At the rev-vdW-DF2 level, the Si-terminated NbSi₂(101̄2) slab with Sc substituted at one Si site 1.9 Å below the surface shows a height h of Sc above the top atoms of the bare surface of -1.88 Å, an off-centre displacement of the scandium atom of 0.05 Å, a shortest d(Sc–Si) of 2.69 Å, a shortest d(Sc–Nb) of 2.72 Å, a net Bader charge of Sc of 1.19 e and a maximal displacement magnitude among host atoms of 0.49 Å.
According to rev-vdW-DF2, the CoAl(110) slab with one Sc atom substituted at the Co site 4.1 Å below its Al/Co-terminated surface has a height h of Sc above the top atoms of the bare surface of -4.02 Å, an off-centre displacement of the scandium atom of 0.12 Å, a shortest d(Sc–Al) of 2.59 Å, a shortest d(Sc–Co) of 2.73 Å, a net Bader charge of Sc of 1.07 e and a maximal displacement magnitude among host atoms of 0.27 Å.